Calculated properties

We ran SCAN+rVV10 on Sn substituting for In in YScInN3 (Pmmn) (1 in 8) (remark: doubtful: it includes the strain energy of another functional's geometry) and found that its substitution energy is 1.3 eV.

We ran PET-OMat-S (machine-learned potential) on a Se dopant on a Nb site (Se_Nb) in double perovskite Sr2AlNbO6 (1 in 4) and found that its substitution energy is 8.4 eV.

We ran HSE06 hybrid DFT on a neutral Ni vacancy (site 2 of 4) in RhCoNi4Al6 (Pmm2) (24-atom cell) and found that its density of states within about 0.4 eV of the Fermi level is 0.210 states/eV per atom, its spin polarisation near the Fermi level is 18.75 %, its net spin moment of the cell is 3.986 μB and its largest spin moment on one atom is 1.487 μB.

When a neutral Br monovacancy (V_Br) in TaOCl2Br (#12) (30-atom cell) is calculated with DD-r2SCANH, the computed gap between filled and empty levels is 2.433 eV, the net spin moment of the cell is 1 μB and the largest spin moment on one atom is 0.218 μB.

When Fe3PtPdNi3 (P4mm) is calculated with PBEsol+DMFT, the largest lasting moment of a d shell in the paramagnet is 2.644 μB and the largest instantaneous moment of a d shell is 2.832 μB.

When MoReS3Te (Pm) is calculated with HSEsol, the density of states within about 0.4 eV of the Fermi level is 0.311 states/eV per atom.

When IrAuSn4 (#123) is calculated with r2SCAN meta-GGA, the energy of formation is -0.2 eV per atom.

When a Cu dopant on a Mn site (Cu_Mn) (next to 3 Br and 3 Cl) in Mn2Cl2BrI (#8) (1 in 8) is calculated with Hartree-Fock, the net spin moment of the cell is 4 μB and the largest spin moment on one atom is 4.791 μB.

We ran SevenNet-0 (machine-learned potential) on LaNi4Ga6 (#187) and found that its bulk modulus is 117 GPa.

We ran MS-B86bl on a (110)-oriented film of NbRhAl2 (about 8 Å thick (on the ordered crystal's own axes), with Ru for the outermost Al) and found that its density of states within about 0.2 eV of the Fermi level is 0.843 states/eV per atom.

We ran r2SCAN meta-GGA on a neutral Sb monovacancy (V_Sb) (5-fold site) in Zr2PdSb3 (#115) (24-atom cell) and found that its mean outward shift of the defect site's first shell of neighbours is 0.108 Å and its largest shift of a host atom is 0.173 Å.

We ran HSE06 hybrid DFT on the (001) surface of avogadrite (KBF4) (10.5 Å film) and found that its ionization potential is 10.5 eV.

When the (10-11) surface of ThCd2 (P6/mmm) (13.3 Å film) is calculated with r2SCAN+SOC, the work function is 3.6 eV.

When the (001) surface of AgAl (#227) (4.0 Å film) is calculated with r2SCAN meta-GGA, the surface energy is 1.1 J/m².

We ran HSE06 hybrid DFT on a neutral I-on-Ge antisite defect (I_Ge) in Cs2GeI4 (#139) (35-atom cell) (remark: doubtful) and found that its net spin moment of the cell is 3 μB.

When YSc3Pd8Cu4 (#71) is calculated with SevenNet-l3i5 (machine-learned potential), the bulk modulus is 125 GPa.

We ran HSE06 hybrid DFT on Sb substituting for Ge in K3H2GeNO3 (P-1) (1 in 4) and found that its lattice constant a is 6.426 Å, its lattice constant b is 6.763 Å, its lattice constant c is 7.393 Å, its mean distance from the doped site to its 4 nearest neighbours is 2.021 Å and its change in volume per atom is 2.975 %.

When the (10-10) surface of Y3NiZn2Al3 (P-62m) (6.0 Å film) is calculated with HISS, the density of states within about 0.2 eV of the Fermi level is 0.668 states/eV per atom.

When a (110)-oriented film of TiNbMnRu (about 9 Å thick, with Ni for the outermost Mn) is calculated with r2SCAN meta-GGA, the computed band gap is 0.0 eV.

We ran r2SCAN meta-GGA on Hf3AuN (Pm-3m) and found that its density of states within about 0.4 eV of the Fermi level is 0.509 states/eV per atom.

When a neutral Cu-on-Ir antisite (next to 12 Ir) in Ir3Cu (P4/mmm) (32-atom cell) is calculated with DFT-LDA, the density of states within about 0.4 eV of the Fermi level is 0.889 states/eV per atom.

When the (0001) surface of Mg2CoSn (#194) (8.6 Å film) is calculated with r2SCAN meta-GGA, the computed band gap is 0.0 eV.

We ran HSE06 hybrid DFT on an O dopant on a F site (O_F) (next to 1 Mg and 2 Mn) in MgMnF4 (#14) (1 in 24) and found that its computed widest gap near the Fermi level is 3.093 eV, its computed gap between filled and empty levels is 3.093 eV, its net spin moment of the cell is 1 μB and its largest spin moment on one atom is 4.441 μB.

We ran r2SCAN meta-GGA on a Ta dopant on a Ti site (Ta_Ti) (site 1 of 3) in ZrTi3Pt4Si4 (#6) (1 in 6) and found that its density of states within about 0.4 eV of the Fermi level is 0.421 states/eV per atom.